Relaxed structures from a DFT study of C on Si's site next to Cl on C's site in SiC (P63mc)

They can include metastable forms and reference structures, such as a clean host or a free molecule. Learned potentials proposed many of the starting structures, and made any amorphous part.

A periodic cell (C200ClSi199, charge +3), relaxed in r2SCAN:
400
Lattice="15.3893 0 0 -7.6947 13.3275 0 0 0 20.1545" pbc="T T T"
Si 9.232 0 0.001
Si 12.312 0 0.001
Si -1.539 2.665 -0.001
Si 7.693 2.665 -0.001
Si 10.772 2.665 0.001
Si -3.078 5.33 -0.001
Si 0 5.331 0
Si 3.077 5.332 0.002
Si 6.155 5.331 0
Si 9.233 5.33 -0.001
Si 1.539 7.998 0.001
Si 4.616 7.998 0.001
Si 3.077 10.663 0.001
C -0.001 0 1.887
C 3.077 -0.001 1.885
C 6.156 0 1.887
C 9.232 -0.001 1.894
C 12.312 -0.001 1.894
C -1.538 2.662 1.892
C 1.538 2.664 1.889
C 4.617 2.664 1.889
C 7.693 2.662 1.892
C 10.772 2.663 1.892
C 0 5.328 1.891
C 3.077 5.329 1.893
C 6.154 5.328 1.891
C 9.233 5.327 1.89
C 12.311 5.327 1.89
C -1.539 7.992 1.885
C 1.539 7.996 1.891
C 4.616 7.996 1.891
C 7.694 7.992 1.885
C 10.772 7.991 1.883
C -3.077 10.659 1.883
C 0.001 10.664 1.889
C 3.077 10.663 1.892
C 6.154 10.664 1.889
C 9.231 10.659 1.883
Si 0 1.775 2.517
Si 3.077 1.78 2.505
Si 6.155 1.775 2.517
Si 9.233 1.776 2.519
Si 12.311 1.776 2.519
Si -1.539 4.439 2.517
Si 1.539 4.44 2.518
Si 4.616 4.44 2.518
Si 7.693 4.439 2.517
Si 10.772 4.439 2.517
Si -3.078 7.103 2.511
Si 0.002 7.104 2.514
Si 3.077 7.107 2.517
Si 6.153 7.104 2.514
Si 9.232 7.103 2.511
Si -4.617 9.766 2.496
Si -1.533 9.767 2.5
Si 1.54 9.773 2.516
Si 4.615 9.773 2.516
Si 7.687 9.767 2.501
Si -6.16 12.438 2.499
Si -3.075 12.438 2.499
Si -0.002 12.44 2.519
Si 3.077 12.439 2.52
Si 6.157 12.44 2.519
C 0.004 1.773 4.423
C 3.077 1.781 4.409
C 6.151 1.773 4.423
C 9.231 1.775 4.419
C 12.312 1.775 4.419
C -1.537 4.438 4.417
C 1.541 4.435 4.422
C 4.614 4.435 4.422
C 7.692 4.438 4.417
C 10.772 4.438 4.416
C -3.077 7.102 4.413
C 0.003 7.101 4.414
C 3.077 7.106 4.416
C 6.151 7.101 4.414
C 9.232 7.102 4.413
C -4.617 9.764 4.4
C -1.526 9.76 4.401
C 1.539 9.773 4.416
C 4.615 9.773 4.416
C 7.681 9.76 4.401
C -6.158 12.433 4.405
C -3.077 12.433 4.405
C -0.009 12.441 4.428
C 3.077 12.44 4.422
C 6.163 12.441 4.428
Si 0.008 0.004 5.043
Si 3.077 0.01 4.973
Si 6.147 0.004 5.043
Si 9.232 0.002 5.04
Si 12.312 0.002 5.04
Si 1.539 2.662 5.04
Si 4.616 2.662 5.04
Si 7.695 2.663 5.037
Si 10.772 2.662 5.036
Si 13.849 2.663 5.037
Si 0.001 5.324 5.034
Si 3.077 5.33 5.035
Si 6.153 5.324 5.034
Si 9.233 5.322 5.032
Si 12.311 5.322 5.032
Si -1.534 7.982 5.025
Si 1.54 7.994 5.033
Si 4.615 7.994 5.033
Si 7.688 7.982 5.025
Si 10.772 7.982 5.023
Si -3.058 10.641 4.972
Si 9.213 10.641 4.972
Si 0.005 10.66 5.03
Si 3.077 10.662 5.034
Si 6.15 10.66 5.03
C 9.225 0 6.936
C 12.319 0 6.936
C -1.533 2.659 6.932
C 1.552 2.652 6.948
C 4.603 2.652 6.948
C 7.688 2.659 6.932
C 10.772 2.661 6.929
C 0.006 5.321 6.929
C 3.077 5.334 6.929
C 6.148 5.321 6.929
C 9.231 5.322 6.928
C 12.313 5.322 6.928
C -1.533 7.985 6.923
C 1.539 7.996 6.927
C 4.615 7.996 6.927
C 7.688 7.985 6.923
C 10.772 7.984 6.929
C -3.059 10.636 6.893
C 9.214 10.636 6.893
C -0.004 10.659 6.929
C 3.077 10.662 6.929
C 6.159 10.659 6.929
C -4.617 13.315 6.895
C 0.03 0.003 6.97
C 6.125 0.003 6.97
Si -4.617 11.52 7.184
Si -3.07 8.851 7.534
Si 9.225 8.851 7.534
Si -1.53 11.547 7.544
Si 7.685 11.547 7.544
Si 1.587 0.887 7.586
Si 4.568 0.887 7.586
Si 7.685 0.89 7.565
Si 10.772 0.888 7.559
Si 13.859 0.89 7.566
Si 0.004 3.545 7.556
Si 6.151 3.545 7.556
Si 9.232 3.544 7.557
Si 12.312 3.544 7.557
Si 3.077 3.571 7.562
Si -1.534 6.201 7.551
Si 1.539 6.22 7.556
Si 4.616 6.22 7.556
Si 7.689 6.201 7.551
Si 10.772 6.198 7.554
Si 0.004 8.878 7.552
Si 3.077 8.885 7.556
Si 6.151 8.878 7.552
Si 1.541 11.551 7.554
Si 4.614 11.551 7.554
C -3.06 8.832 9.445
C 9.215 8.832 9.445
Cl -4.617 11.494 9.419
C 7.642 0.882 9.461
C 10.772 0.885 9.457
C 13.902 0.882 9.461
C 0.013 3.531 9.455
C 6.141 3.531 9.455
C 9.228 3.54 9.455
C 12.316 3.54 9.455
C 3.077 3.587 9.462
C -1.53 6.188 9.451
C 1.536 6.226 9.456
C 4.618 6.225 9.456
C 7.684 6.188 9.451
C 10.772 6.202 9.452
C 0 8.883 9.454
C 3.077 8.889 9.455
C 6.155 8.883 9.454
C -1.536 11.548 9.454
C 7.69 11.548 9.454
C 1.543 11.555 9.452
C 4.612 11.555 9.452
C 1.762 0.846 9.573
C 4.392 0.846 9.573
Si 0.052 0.003 10.119
Si 6.103 0.003 10.119
Si 9.221 0.001 10.084
Si 12.323 0.001 10.084
Si -1.534 2.661 10.087
Si 1.561 2.725 10.114
Si 4.593 2.725 10.114
Si 7.689 2.661 10.087
Si 10.772 2.659 10.082
Si 0.013 5.322 10.085
Si 6.141 5.322 10.085
Si 9.23 5.312 10.082
Si 12.314 5.312 10.082
Si 3.077 5.362 10.087
Si -1.502 7.942 10.083
Si 7.656 7.942 10.083
Si 1.545 7.998 10.083
Si 4.61 7.998 10.083
Si 10.772 7.957 10.091
Si 0.043 10.655 10.086
Si 3.077 10.663 10.082
Si 6.112 10.655 10.086
Si -2.8 10.468 10.184
Si 8.954 10.468 10.184
C 3.077 0.515 10.267
C 3.077 0.087 11.737
C 6.165 0.012 11.975
C 9.231 0.004 11.967
C 12.313 0.004 11.967
C 15.379 0.012 11.975
C -1.54 2.671 11.969
C 1.533 2.693 11.98
C 4.622 2.693 11.98
C 7.694 2.671 11.969
C 10.772 2.667 11.968
C -3.078 5.33 11.967
C -0.002 5.337 11.969
C 3.077 5.343 11.973
C 6.157 5.337 11.969
C 9.233 5.33 11.967
C -1.538 7.997 11.968
C 1.539 8.002 11.97
C 4.616 8.002 11.97
C 7.693 7.997 11.968
C 10.772 7.991 11.965
C -6.157 10.664 11.973
C -3.078 10.664 11.973
C 0.002 10.666 11.969
C 3.077 10.667 11.967
C 6.152 10.666 11.969
Si -6.162 12.482 12.545
Si -3.073 12.482 12.545
Si -0.01 1.797 12.611
Si 6.164 1.797 12.611
Si 9.235 1.782 12.605
Si 12.309 1.782 12.605
Si 3.077 1.853 12.606
Si -1.541 4.447 12.607
Si 7.695 4.447 12.607
Si 10.772 4.441 12.605
Si 1.535 4.472 12.618
Si 4.62 4.472 12.618
Si -3.074 7.099 12.607
Si 0.006 7.11 12.609
Si 3.077 7.118 12.61
Si 6.149 7.11 12.609
Si 9.229 7.099 12.607
Si -4.617 9.751 12.606
Si -1.508 9.762 12.632
Si 1.547 9.775 12.609
Si 4.608 9.775 12.609
Si 7.663 9.762 12.633
Si 0.011 12.443 12.609
Si 3.077 12.444 12.602
Si 6.143 12.443 12.609
C -6.137 12.454 14.443
C -3.097 12.454 14.443
C -0.001 1.785 14.493
C 3.077 1.779 14.48
C 6.156 1.785 14.493
C 9.233 1.78 14.495
C 12.311 1.78 14.495
C -1.539 4.447 14.496
C 7.693 4.447 14.496
C 10.772 4.445 14.495
C 1.539 4.452 14.501
C 4.615 4.452 14.501
C -3.078 7.11 14.494
C 0 7.113 14.497
C 3.077 7.115 14.499
C 6.155 7.113 14.497
C 9.232 7.11 14.494
C -4.617 9.774 14.481
C -1.539 9.778 14.502
C 1.538 9.778 14.496
C 4.616 9.778 14.497
C 7.693 9.778 14.502
C -0.003 12.443 14.493
C 3.077 12.443 14.493
C 6.157 12.443 14.493
Si 0.003 0.007 15.106
Si 3.077 0.008 15.11
Si 6.152 0.007 15.106
Si 9.235 0.005 15.123
Si 12.309 0.005 15.123
Si -1.544 2.671 15.123
Si 1.533 2.675 15.121
Si 4.622 2.675 15.121
Si 7.698 2.671 15.123
Si 10.772 2.668 15.123
Si -3.079 5.331 15.123
Si -0.003 5.336 15.127
Si 3.077 5.341 15.13
Si 6.158 5.336 15.127
Si 9.234 5.331 15.123
Si -1.539 7.994 15.127
Si 1.539 8.001 15.126
Si 4.616 8.001 15.127
Si 7.694 7.994 15.127
Si 10.772 7.994 15.121
Si -6.152 10.672 15.105
Si -3.083 10.672 15.105
Si 0.005 10.668 15.127
Si 3.077 10.668 15.124
Si 6.149 10.668 15.127
C 0.005 0.001 16.993
C 3.077 0.004 16.992
C 6.15 0.001 16.993
C 9.233 0.002 17.006
C 12.311 0.002 17.006
C -1.539 2.668 17.006
C 1.541 2.668 17.002
C 4.614 2.668 17.002
C 7.693 2.668 17.006
C 10.772 2.667 17.008
C -3.078 5.333 17.007
C -0.001 5.334 17.009
C 3.077 5.336 17.011
C 6.155 5.334 17.009
C 9.233 5.333 17.007
C -4.617 8 17.002
C -1.539 7.999 17.007
C 1.538 8 17.01
C 4.616 8 17.01
C 7.694 7.999 17.007
C -6.155 10.67 16.99
C -3.08 10.671 16.99
C 0 10.665 17.007
C 3.077 10.665 17.008
C 6.155 10.665 17.007
Si 1.539 0.892 17.631
Si 4.616 0.892 17.631
Si 7.693 0.89 17.633
Si 10.772 0.891 17.64
Si 13.851 0.89 17.633
Si -0.001 3.557 17.638
Si 3.077 3.559 17.639
Si 6.156 3.557 17.638
Si 9.234 3.555 17.64
Si 12.31 3.555 17.64
Si -1.54 6.22 17.64
Si 1.538 6.223 17.642
Si 4.617 6.223 17.642
Si 7.695 6.22 17.64
Si 10.772 6.22 17.637
Si -3.078 8.889 17.63
Si 0 8.887 17.64
Si 3.077 8.888 17.641
Si 6.154 8.887 17.64
Si 9.233 8.889 17.63
Si -4.617 11.555 17.628
Si -1.539 11.554 17.631
Si 1.54 11.554 17.64
Si 4.615 11.554 17.64
Si 7.694 11.554 17.631
C 1.539 0.889 19.526
C 4.616 0.889 19.526
C 7.693 0.888 19.528
C 10.772 0.888 19.534
C 13.851 0.888 19.528
C 0 3.554 19.531
C 3.077 3.555 19.532
C 6.155 3.554 19.531
C 9.233 3.553 19.533
C 12.311 3.553 19.533
C -1.539 6.219 19.532
C 1.538 6.221 19.535
C 4.616 6.221 19.535
C 7.694 6.219 19.532
C 10.772 6.219 19.53
C -3.078 8.887 19.525
C 0 8.887 19.533
C 3.077 8.887 19.534
C 6.155 8.887 19.533
C 9.233 8.887 19.525
C -4.617 11.552 19.523
C -1.54 11.552 19.526
C 1.539 11.552 19.533
C 4.616 11.552 19.533
C 7.695 11.552 19.526
Si -0.001 0.001 20.148
Si 3.077 0.001 20.144
Si 6.156 0.001 20.148
Si -4.617 7.995 20.145
Si -1.539 7.995 20.149
Si 7.694 7.996 20.149
Si -6.157 10.662 20.143
Si -3.078 10.662 20.143
Si 1.538 2.666 20.151
Si 4.617 2.666 20.151
Si 0.001 10.664 20.151
Si 6.154 10.664 20.151

A periodic cell (C200ClSi199, charge +2, net moment 1 μB), relaxed in r2SCAN:
400
Lattice="15.3893 0 0 -7.6947 13.3275 0 0 0 20.1545" pbc="T T T"
Si 4.602 2.656 0.012
Si 7.683 2.668 0.004
Si 6.151 5.334 0.004
Si 9.225 5.34 0.004
Si -4.616 8.007 0.009
Si -1.539 7.998 0.001
Si 1.536 7.998 -0.001
Si 7.696 8.014 0.012
Si -6.129 10.704 0.049
Si -3.066 10.655 0.005
Si -0.001 10.661 0.001
Si -4.64 13.283 0.049
Si -1.548 13.322 0.009
Cl 15.372 0.01 1.841
C 9.21 0.007 1.885
C 12.264 0.013 1.877
C 4.584 2.626 1.901
C 1.541 2.674 1.883
C 7.681 2.668 1.893
C 10.76 2.673 1.889
C 13.815 2.7 1.877
C -0.001 5.333 1.889
C 3.085 5.332 1.886
C 6.152 5.333 1.893
C 9.224 5.342 1.893
C 12.294 5.348 1.885
C -4.615 8.006 1.896
C -1.533 7.992 1.891
C 1.544 7.994 1.89
C 4.619 7.99 1.886
C 7.712 8.045 1.901
C -3.051 10.647 1.893
C 0.007 10.659 1.891
C 3.076 10.662 1.889
C 6.149 10.656 1.883
C -1.546 13.321 1.896
C -6.075 10.82 1.991
C -4.713 13.178 1.991
Si 6.147 1.767 2.529
Si 9.217 1.783 2.524
Si 12.282 1.794 2.535
Si 4.612 4.428 2.528
Si 7.689 4.446 2.525
Si -1.565 4.494 2.523
Si 1.555 4.477 2.526
Si 10.759 4.454 2.524
Si -3.078 7.119 2.527
Si 0.004 7.113 2.524
Si 3.08 7.107 2.524
Si 6.166 7.12 2.528
Si 9.238 7.12 2.529
Si 4.595 9.742 2.526
Si -4.576 9.773 2.545
Si -1.522 9.764 2.525
Si 1.536 9.768 2.524
Si -3.058 12.404 2.545
Si -0.01 12.433 2.527
Si 3.02 12.436 2.523
Si 3.048 1.713 2.557
Si -0.021 2.098 2.611
Si 7.735 9.831 2.557
Si 5.867 12.296 2.611
C -5.652 12.148 2.718
C -6.042 12.373 4.22
C 0.003 1.793 4.411
C 3.078 1.768 4.433
C 6.158 1.772 4.421
C 9.233 1.776 4.417
C 12.31 1.778 4.42
C -1.539 4.443 4.415
C 1.545 4.441 4.417
C 4.618 4.438 4.419
C 7.696 4.442 4.418
C 10.773 4.444 4.417
C -3.069 7.101 4.419
C 0.007 7.104 4.417
C 3.083 7.105 4.417
C 6.161 7.109 4.419
C 9.239 7.109 4.421
C -4.588 9.75 4.427
C -1.525 9.766 4.419
C 1.546 9.77 4.417
C 4.621 9.769 4.417
C 7.703 9.778 4.433
C -3.043 12.426 4.427
C 0.01 12.435 4.419
C 3.078 12.439 4.415
C 6.143 12.429 4.411
Si -7.644 13.298 4.943
Si 9.232 0.001 5.047
Si 4.625 2.664 5.047
Si 7.694 2.666 5.045
Si 10.762 2.671 5.047
Si 0.004 5.334 5.047
Si 3.087 5.332 5.047
Si 6.159 5.329 5.043
Si 9.232 5.331 5.045
Si 12.309 5.332 5.047
Si -1.531 7.992 5.046
Si 1.544 7.994 5.045
Si 4.621 7.988 5.047
Si 7.7 7.99 5.047
Si -6.121 10.638 5.029
Si 0.008 10.658 5.046
Si 3.077 10.657 5.047
Si -4.578 13.31 5.029
Si 12.293 0.01 5.06
Si 1.563 2.675 5.062
Si 13.833 2.676 5.06
Si -4.604 7.983 5.051
Si 6.16 10.636 5.062
Si -3.058 10.65 5.054
Si -1.521 13.324 5.051
C 9.239 -0.001 6.931
C -1.533 2.663 6.929
C 1.543 2.664 6.932
C 4.62 2.662 6.93
C 7.697 2.664 6.931
C 10.775 2.664 6.93
C -3.074 5.327 6.931
C 0.004 5.328 6.929
C 3.081 5.329 6.931
C 6.158 5.33 6.93
C 9.236 5.329 6.931
C -4.61 7.99 6.934
C -1.533 7.992 6.931
C 1.543 7.994 6.93
C 4.62 7.995 6.931
C 7.699 7.995 6.93
C -6.142 10.664 6.913
C -3.067 10.656 6.936
C 0.007 10.659 6.931
C 3.082 10.66 6.929
C 6.159 10.66 6.932
C -7.664 13.31 6.853
C -4.612 13.315 6.913
C -1.53 13.325 6.934
C 4.622 13.324 6.929
Si 1.551 0.88 7.543
Si 13.868 0.878 7.534
Si 7.708 11.545 7.543
Si 4.624 0.884 7.557
Si 7.699 0.889 7.566
Si 10.773 0.89 7.565
Si 0.005 3.555 7.564
Si 3.086 3.554 7.565
Si 6.16 3.553 7.564
Si 9.234 3.554 7.564
Si 12.311 3.553 7.565
Si -1.536 6.218 7.564
Si 1.543 6.219 7.563
Si 4.621 6.217 7.564
Si 7.698 6.217 7.564
Si 10.775 6.215 7.566
Si -3.071 8.879 7.566
Si 0.005 8.882 7.564
Si 3.081 8.882 7.563
Si 6.16 8.878 7.565
Si 9.241 8.881 7.557
Si -4.605 11.544 7.559
Si -1.53 11.547 7.566
Si 1.542 11.549 7.564
Si 4.618 11.546 7.564
C 1.541 0.884 9.439
C 13.862 0.882 9.433
C 7.7 11.551 9.439
C 4.618 0.886 9.451
C 7.698 0.888 9.457
C 10.777 0.888 9.455
C 0.003 3.553 9.453
C 3.08 3.552 9.455
C 6.157 3.553 9.456
C 9.235 3.553 9.457
C 12.314 3.551 9.455
C -1.537 6.217 9.456
C 1.541 6.218 9.455
C 4.619 6.218 9.456
C 7.696 6.219 9.456
C 10.774 6.217 9.457
C -3.074 8.882 9.458
C 0.003 8.883 9.457
C 3.08 8.884 9.455
C 6.158 8.884 9.455
C 9.237 8.886 9.451
C -4.612 11.548 9.451
C -1.535 11.549 9.458
C 1.542 11.55 9.456
C 4.619 11.549 9.453
Si 6.158 -0.001 10.079
Si 9.235 -0.001 10.08
Si -1.535 2.661 10.07
Si 1.541 2.662 10.073
Si 4.619 2.664 10.078
Si 7.696 2.665 10.081
Si 10.773 2.665 10.079
Si -3.076 5.33 10.08
Si 0.002 5.331 10.078
Si 3.08 5.33 10.08
Si 6.157 5.33 10.081
Si 9.235 5.33 10.081
Si -4.614 7.995 10.079
Si -1.536 7.995 10.081
Si 1.541 7.995 10.08
Si 4.618 7.995 10.08
Si 7.698 7.995 10.078
Si -6.152 10.661 10.073
Si -3.074 10.66 10.079
Si 0.003 10.661 10.081
Si 3.079 10.66 10.078
Si 6.16 10.662 10.073
Si -7.689 13.324 10.069
Si -4.614 13.325 10.073
Si 4.622 13.326 10.07
C 0.001 -0.001 11.96
C 3.077 0 11.963
C 6.155 0.001 11.967
C 9.233 0.001 11.967
C 12.313 0.001 11.96
C -1.539 2.663 11.96
C 1.539 2.663 11.963
C 4.617 2.665 11.967
C 7.694 2.666 11.969
C 10.771 2.666 11.966
C -3.079 5.331 11.967
C 0.001 5.331 11.965
C 3.079 5.33 11.968
C 6.156 5.331 11.97
C 9.233 5.332 11.969
C -4.618 7.997 11.967
C -1.539 7.996 11.969
C 1.54 7.996 11.968
C 4.618 7.996 11.968
C 7.695 7.996 11.967
C -6.156 10.663 11.963
C -3.077 10.662 11.967
C 0 10.662 11.969
C 3.078 10.662 11.965
C 6.158 10.663 11.963
Si 0 1.776 12.588
Si 3.079 1.777 12.593
Si 6.155 1.777 12.598
Si 9.232 1.778 12.597
Si 12.309 1.778 12.589
Si -1.54 4.444 12.59
Si 1.539 4.443 12.592
Si 4.617 4.442 12.599
Si 7.694 4.443 12.599
Si 10.771 4.444 12.597
Si -3.079 7.109 12.597
Si 0 7.109 12.596
Si 3.078 7.108 12.597
Si 6.157 7.108 12.599
Si 9.233 7.109 12.598
Si -4.616 9.773 12.593
Si -1.539 9.773 12.597
Si 1.538 9.773 12.596
Si 4.616 9.773 12.592
Si 7.695 9.773 12.593
Si -6.156 12.439 12.59
Si -3.077 12.439 12.593
Si -0.002 12.439 12.597
Si 3.076 12.439 12.59
Si 6.156 12.44 12.588
C -0.003 1.779 14.49
C 3.076 1.778 14.491
C 6.153 1.778 14.496
C 9.229 1.779 14.493
C 12.307 1.78 14.487
C -1.542 4.448 14.486
C 1.537 4.445 14.489
C 4.616 4.442 14.498
C 7.692 4.444 14.496
C 10.769 4.446 14.493
C -3.082 7.112 14.495
C -0.002 7.11 14.492
C 3.077 7.109 14.494
C 6.156 7.11 14.498
C 9.232 7.111 14.496
C -4.618 9.775 14.491
C -1.541 9.775 14.493
C 1.536 9.774 14.492
C 4.613 9.774 14.489
C 7.693 9.775 14.491
C -6.159 12.441 14.493
C -3.079 12.439 14.491
C -0.005 12.441 14.495
C 3.071 12.439 14.486
C 6.152 12.441 14.49
Si 3.08 0 15.104
Si 6.151 0.002 15.118
Si 9.227 0.002 15.111
Si 12.3 0.001 15.096
Si 15.385 0.002 15.101
Si -1.546 2.675 15.096
Si 1.538 2.671 15.101
Si 4.615 2.664 15.118
Si 7.69 2.668 15.117
Si 10.766 2.669 15.11
Si -0.003 5.335 15.108
Si 3.077 5.332 15.113
Si 6.155 5.332 15.118
Si 9.23 5.334 15.117
Si 12.306 5.336 15.111
Si -1.541 7.999 15.114
Si 1.537 7.998 15.113
Si 4.615 7.997 15.113
Si 7.695 7.998 15.118
Si 10.768 8 15.118
Si -6.155 10.66 15.104
Si -3.079 10.663 15.113
Si -0.003 10.663 15.114
Si 3.073 10.662 15.108
Si 6.151 10.66 15.101
C 6.146 0.002 17.014
C 9.223 0.002 17.004
C 12.292 0.001 16.989
C 15.381 0.005 17.023
C -1.549 2.682 16.989
C 1.536 2.675 16.997
C 4.611 2.661 17.016
C 7.687 2.668 17.009
C 10.764 2.671 17.003
C -0.004 5.335 17.002
C 3.075 5.333 17.006
C 6.153 5.333 17.011
C 9.228 5.336 17.009
C 12.304 5.339 17.004
C -1.542 7.999 17.006
C 1.536 7.998 17.005
C 4.613 7.998 17.006
C 7.695 8.004 17.016
C 10.766 8.004 17.014
C -6.153 10.663 16.999
C -3.081 10.664 17.007
C -0.004 10.663 17.006
C 3.072 10.664 17.002
C 6.146 10.66 16.997
C -4.616 13.325 16.999
Si 1.564 0.906 17.591
Si 7.684 0.892 17.636
Si 10.754 0.895 17.625
Si 13.807 0.914 17.576
Si -0.006 3.563 17.619
Si 3.078 3.56 17.632
Si 6.149 3.555 17.641
Si 9.223 3.56 17.635
Si 12.296 3.567 17.625
Si -1.544 6.225 17.631
Si 1.536 6.223 17.631
Si 4.614 6.221 17.633
Si 7.69 6.225 17.641
Si 10.764 6.227 17.636
Si -3.079 8.887 17.636
Si -0.003 8.887 17.634
Si 3.073 8.886 17.631
Si 6.151 8.881 17.632
Si -4.615 11.55 17.631
Si 7.692 11.52 17.591
Si -1.541 11.551 17.636
Si 1.532 11.552 17.631
Si 4.606 11.551 17.619
Si 4.608 0.884 17.651
Si 9.233 8.895 17.651
C 1.547 0.897 19.512
C 7.679 0.892 19.533
C 10.756 0.895 19.527
C 13.804 0.915 19.489
C -0.008 3.559 19.524
C 3.07 3.553 19.534
C 6.141 3.552 19.541
C 9.222 3.561 19.535
C 12.297 3.565 19.527
C -1.544 6.222 19.53
C 1.536 6.221 19.53
C 4.613 6.222 19.531
C 7.689 6.234 19.541
C 10.762 6.232 19.533
C -3.078 8.886 19.534
C -0.001 8.886 19.532
C 3.076 8.887 19.53
C 6.153 8.893 19.534
C -4.611 11.547 19.53
C 7.691 11.539 19.513
C -1.539 11.55 19.534
C 1.535 11.554 19.53
C 4.609 11.555 19.524
C 4.584 0.872 19.569
C 9.232 8.921 19.569
Si 15.364 0.015 19.729
Si 9.215 0.002 20.149
Si -1.554 2.696 20.13
Si 1.53 2.684 20.137
Si -0.004 5.343 20.149
Si 3.076 5.335 20.15
Si 12.3 5.346 20.149
Si 4.612 7.996 20.15
Si 3.066 10.66 20.149
Si 6.135 10.661 20.137
Si 4.583 13.325 20.13
Si 10.757 2.674 20.151
